Computed values

1. (101) face of α-cristobalite (SiO₂) bearing 4.9 single silanols (≡Si–OH) per square nanometre, reaction O-SiH2(NEt2)* + NH2 → O-SiH2(NEtCHMe)* + NH3 (hydrogen abstraction by a radical; following O-H* + SiH2(NEt2)2 → O-SiH2(NEt2)* + HNEt2; the grafted Si is bonded to one O of the surface), lateral cell size 1.63 nm²: HSE06-D3(BJ)//r²SCAN+rVV10 (remark: not checked against measurements; no other adsorption site was searched) reactant Ead (negative for exothermic adsorption) -0.13 eV
2. Cl-covered Si(110), reaction SiH3(g) + Cl* → SiH3Cl(g) (abstraction by a radical) at a surface Si atom, 1.25 nm² cell: rev-vdW-DF2//r²SCAN+rVV10 (remark: not checked against measurements; includes the strain of a crowded layer) pre-reaction adsorption energy, negative when bound -0.18 eV, E_rxn (separated products vs. separated reactants) -1.09 eV, energy change from separated reactants to products still adsorbed on the surface -1.38 eV, energy needed to release the adsorbed product into the gas phase 0.29 eV